First-principles data

Formula & Case & Functional & Remark & Shortest bond length Zn-O [Å] & Longest bond length Zn-O [Å] & Bond length Zn-Cl (to the adsorbate) [Å] \\
\hline
clean amorphous InGaZnO4 surface & surface Zn atom (bonded to 3 O, and to Cl of the adsorbate; 1.7 Å below the adsorbate-free surface's top heavy atom) beside intact adsorbed MoO2Cl2, coverage = 0.86/nm2 & r2SCAN+rVV10 & one small patch, and a learned potential made the glass; partly dissociated, with a bond stretched by over 18%; at best metastable, as a reacted form is lower & 1.93 & 1.97 & 2.34 \\